DFT results

tetragonal ordered Ba0.75Sr0.25F2 [I4/mmm, No. 139] / r2SCAN / electron density of states mass: 0.58 m_e / effective density of conduction states at 300 K: 1.1e+19 per cm³ / distance to the next conduction band: 0.41 eV / hole mass: 5.0 m_e / hole density of states mass: 14 m_e / effective density of valence states at 300 K: 1.3e+21 per cm³
triclinic C22H30FeO4 [P-1, No. 2] / r2SCAN+rVV10 / electrons per atom (filled shells, Fe 3d): 6.7 / band centre from the valence band top (filled shells, Fe 3d): -0.59 eV / electrons per atom (filled shells, H 1s): 0.7 / band centre from the valence band top (filled shells, H 1s): -6.05 eV / electrons per atom (filled shells, C 2p): 2.8 / band centre from the valence band top (filled shells, C 2p): -5.59 eV